{"formula": "Y3GaSe4S2", "sg": "P1", "xc": "AM05", "remark": "doubtful: it includes the strain energy of another functional's geometry", "energy relative to the composition-weighted average of Y₃GaS₆ and Y₃GaSe₆ in their Cmc21 forms [meV per atom]": 5.628}